DFT results

crystal; symmetry; method; result
C14H28N2O12Zn; P-1; r2SCAN+rVV10; "electric field gradient V_zz at N -7.35 ×10²¹ V/m²; EFG asymmetry (N) 0.21; magnitude of the N quadrupole coupling constant 3.63 MHz; max. NQR freq. (N) 2.92 MHz; electric field gradient V_zz at Zn 4.76 ×10²¹ V/m²; EFG asymmetry (Zn) 0.44"
tetragonal Ba-In-Bi compound Ba₂In₂Bi₅; P4/mmm; r2SCAN+rVV10; "electric field gradient V_zz at In -6.07 ×10²¹ V/m²; EFG asymmetry (In) 0.00; magnitude of the In quadrupole coupling constant 113 MHz; max. NQR freq. (In) 18.9 MHz"
HfV2O6; C2/m; r2SCAN+U; "electric field gradient V_zz at Hf 26.5 ×10²¹ V/m²; EFG asymmetry (Hf) 0.66; magnitude of the Hf quadrupole coupling constant 2159 MHz; max. NQR freq. (Hf) 442 MHz; electric field gradient V_zz at V 8.50 ×10²¹ V/m²; EFG asymmetry (V) 0.02"
rhombohedral F₃O₄PSn₃; R3; r²SCAN; "electric field gradient V_zz at Sn -25.2 ×10²¹ V/m²; EFG asymmetry (Sn) 0.33; electric field gradient V_zz at P 0.162 ×10²¹ V/m²; EFG asymmetry (P) 0.00; electric field gradient V_zz at F 10.6 ×10²¹ V/m²; EFG asymmetry (F) 0.22"
Sr4InSn3; Pmm2; r²SCAN; "electric field gradient V_zz at In 4.82 ×10²¹ V/m²; EFG asymmetry (In) 0.29; magnitude of the In quadrupole coupling constant 89.9 MHz; max. NQR freq. (In) 14.9 MHz"
hexagonal Pu-Ir-Sn compound PuIrSn; P6̄2m; r²SCAN; "electric field gradient V_zz at Sn -7.05 ×10²¹ V/m²; EFG asymmetry (Sn) 0.84"
hexagonal Ba₅Sb₃ (barium antimonide); P6₃/mcm; r2SCAN+rVV10; "electric field gradient V_zz at Sb 7.00 ×10²¹ V/m²; EFG asymmetry (Sb) 0.39; magnitude of the Sb quadrupole coupling constant 91.9 MHz; max. NQR freq. (Sb) 26.8 MHz"
cubic U-Co-Sn compound UCo₄Sn; F4̄3m; r²SCAN; "electric field gradient V_zz at U 0.00 ×10²¹ V/m²; electric field gradient V_zz at Co -5.95 ×10²¹ V/m²; EFG asymmetry (Co) 0.00; magnitude of the Co quadrupole coupling constant 60.4 MHz; max. NQR freq. (Co) 12.9 MHz; electric field gradient V_zz at Sn 0.00 ×10²¹ V/m²"